First-principles data

Q: What does DFT (r2SCAN) give for tetragonal Ni<sub>5</sub>AgP (P4/mmm)?
A: The atomic volume is 12 Å³ per atom.

Q: What does hybrid DFT (HSE06) give for Mn4C3O (R-3m)?
A: The average DOS within approximately ±0.2 eV of the Fermi level is 0.263 states/eV per atom, the spin polarisation in the vicinity of the Fermi level is 67.62 % and the largest on-site spin moment is 3.707 Bohr magnetons.

Task: estimate the hybrid DFT (HSE06) result for O3-NaScO2 (R-3m) (+4.5% shear strain between [0001] and [1-100]).
Answer: strong-absorption edge at α = 10 × 10⁴ cm⁻¹ 6.580 eV, reflectance at 589 nm 8.352 %, real part of the complex refractive index at 589 nm 1.813, optical extinction coefficient at a wavelength of 589 nm 0.000, real part of the complex refractive index at 193 nm 2.490 and optical extinction coefficient at a wavelength of 193 nm 0.016

Task: estimate the SevenNet-l3i5 (machine-learned potential) result for trigonal Ca<sub>3</sub>Sc<sub>3</sub>Sn<sub>2</sub>TaO<sub>14</sub> (P321) (at 3 GPa).
Answer: atomic volume 14 Å³ per atom

Task: estimate the SevenNet-0 (machine-learned potential) result for CoPd3Pt3 (R3m).
Answer: incompressibility 179 GPa

Task: estimate the DFT (r2SCAN) result for orthorhombic WMoSe<sub>4</sub> (Cmm2) (remark: doubtful: it includes the strain energy of another functional's geometry).
Answer: E<sub>f</sub> -0.7 eV atom⁻¹

Task: estimate the DFT-PBEsol result for V4CrRu3 (P4/mmm).
Answer: crystal density 9.066 g cm⁻³, mean nearest-neighbor separation 2.532 Å, lattice parameter a 2.933 Å, lattice parameter c 11.90 Å and mean first-shell distance at the Ru site 2.699 Å

Q: What does DFT (LDA) give for Mn3Sn (Fm-3m) (remark: not the ground state; doubtful: it includes the strain energy of another functional's geometry)?
A: The relative total energy (P63/mmc phase taken as zero) is 89.00 meV atom⁻¹.

Q: What does rSCAN give for orthorhombic Rb<sub>2</sub>SnSb<sub>2</sub> (Ibam) (remark: doubtful: it includes the strain energy of another functional's geometry)?
A: The E<sub>f</sub> is -0.5 eV atom⁻¹.

Q: What does DFT (r2SCAN) give for orthorhombic Sr<sub>4</sub>Co<sub>5</sub>Pd<sub>3</sub>Sn<sub>2</sub>Ge<sub>6</sub> (Fmm2)?
A: The E<sub>f</sub> is -0.4 eV atom⁻¹.

Task: estimate the hybrid DFT (HSE06) result for rhombohedral Lu<sub>2</sub>GeSe (R-3m).
Answer: min. optical phonon freq. at Γ (imag. as negative) 91.82 cm⁻¹

In experiments on TaN (phase not stated), the bulk modulus is 288 GPa.
Q: What does DFT (r2SCAN) give for rock salt tantalum(III) nitride?
A: The incompressibility is 353 GPa.